DFT results

Q: What does MACE-MPA-0 (machine-learned potential) give for Sc2In2AlGaN6 [Cm]?
A: The bulk modulus is 129 GPa.